Calculated properties

1. polar orthorhombic (Pca21) Hf0.5Zr0.5O2 with Gd on 6.25% of the cation sites and compensating vacancies on 1.56% of the O sites, clamped to the polar phase's (001) plane at -2% biaxial strain, in its own lowest orientation, one quasi-random Hf15Zr15Gd2O63 cell: HSE06 on r²SCAN+rVV10 geometries (remark: not checked against measurements; 4f levels left out) ΔE_HOMO relative to the polar Pca2_1 film, aligned at the anions -0.07 eV, ΔEC relative to the polar Pca21 film (aligned at the anions) -0.04 eV